Computed values

## an O vacancy holding one H in amorphous In-Si oxide (In:Si = 14:1), 9 sampled sites that can trap electrons, Fermi level at the conduction band minimum
HISS results
remark: a learned potential made the glass; not checked against measurements
fraction of sites with stable charge state +1: 100 %